DFT results

trigonal Mg$_{2}$In$_{2}$Se$_{5}$ (space group P$\bar{3}$m1, No. 164), In$_{Mg}$ by HSE06 → (+/0) charge transition level above the VBM 1.43 eV, (+/0) charge transition level below the CBM 0.01 eV
tetragonal NdBi$_{2}$O$_{4}$Br (space group P4/mmm, No. 123), V$_{Br}$ by r2SCAN with HSE06 band edges (remark: 4f levels left out) → (+/0) charge transition level above the VBM 2.13 eV, (+/0) charge transition level below the CBM 0.01 eV
tetragonal Be$_{2}$GeSiAs$_{4}$ (space group I$\bar{4}$, No. 82), Si$_{Be}$, at (0, 0, 0), Wyckoff 2a by r2SCAN with HSE06 band edges (remark: further charges may be stable) → (2+/+) charge transition level above the VBM 1.13 eV, (2+/+) charge transition level below the CBM 0.13 eV, (+/0) charge transition level above the VBM 1.22 eV, (+/0) charge transition level below the CBM 0.03 eV
orthorhombic Mg$_{2}$VN$_{3}$ (space group Cmc2$_{1}$, No. 36), Mo$_{V}$ by DD-RSH-CAM → (+/0) charge transition level above the VBM 2.23 eV, (+/0) charge transition level below the CBM 1.52 eV
triclinic SrWON$_{2}$ (space group P1, No. 1), V$_{N}$, at (0.26, 0.71, 0.74), Wyckoff 1a by DD-RSH-CAM (remark: further charges may be stable) → (3+/+) charge transition level above the VBM 1.07 eV, (3+/+) charge transition level below the CBM 0.45 eV, (+/0) charge transition level above the VBM 1.52 eV, (+/0) charge transition level below the CBM 0.00 eV
γ-manganese tetraphosphide, S$_{P}$, at (0.2, 0.25, 0.44), Wyckoff 4a by r2SCAN with HSE06 band edges (remark: further charges may be stable) → (+/0) charge transition level above the VBM 1.08 eV, (+/0) charge transition level below the CBM 0.64 eV
Zr2SeS3 (space group C2/m), Cl on S's site, site 4i at 0.37 0 0.05 by r2SCAN+rVV10 with HSE06 band edges → (+/0) charge transition level above the VBM 1.33 eV, (+/0) charge transition level below the CBM 0.01 eV
monazite-type lanthanum vanadate, Cl$_{O}$, Wyckoff 4e, x = 0.34, y = 0.61, z = 0.02 by HSE06 → (+/0) charge transition level above the VBM 3.06 eV, (+/0) charge transition level below the CBM 2.09 eV